Computed values

Hf3Zn2In in P4/mmm, +1% uniaxial strain along [001] | OFR2 | density of states within about 0.2 eV of the Fermi energy 0.735 states/eV per atom
Pd2Ga2Ge in P-3m1 | r2SCAN meta-GGA | density of states within about 0.2 eV of the Fermi energy 0.261 states/eV per atom | directionally averaged bare plasma frequency 5.511 eV | in-plane Drude plasma frequency 6.166 eV | ωp ∥ c 3.884 eV | directionally averaged resistivity–mean free path product 14.82 10⁻¹⁶ Ω m² | basal-plane ρλ 12.06 10⁻¹⁶ Ω m²
Nb5Ru in Cmmm | HISS | density of states within about 0.2 eV of the Fermi energy 0.644 states/eV per atom
LaRu2Si2N in I4/mmm | HSE12s | density of states within about 0.2 eV of the Fermi energy 0.136 states/eV per atom | modulus of rigidity (Hill average) 72.30 GPa | Hill Young's modulus EH 193.0 GPa | c11 282.0 GPa | c12 130.2 GPa | c13 162.5 GPa